Computed values

1. Al4In2PSb5 [Aem2, #39]: N12-SX calculated band gap 1.39 eV
2. IrPTe [Pmn21, #31], (010) surface plane, 4.9 Å thick film: HSE06 calculated band gap 0.00 eV